First-principles data

| compound | space group | functional | magnetization M [μB/atom] |
|---|---|---|---|
| Ba3Zn8 | Immm | r2SCAN | 0.00 |
| BiInO3 | Pnma | r2SCAN+rVV10 | 0.00 |
| CaSb2F8 | P1 | r2SCAN+rVV10 | 0.00 |
| NaMn3Se6 | P-3m1 | r2SCAN+rVV10 | 1.00 |
| CuAlSnS4 | Imma | r2SCAN | 0.00 |
| CaCuBi | P6_3/mmc | r2SCAN | 0.00 |
| LaNiAl6 | P4/mmm | r2SCAN | 0.00 |
| Hf2Fe7 | C2/m | r2SCAN | 1.74 |
| Ca3Sn2O7 | Cmc2_1 | HSE06 | 0.00 |
| Hf6Zn7 | R-3m | r2SCAN | 0.00 |
| Ta2WRu | Fm-3m | r2SCAN | 0.00 |
| cubic CaAuBi | - | r2SCAN | 0.00 |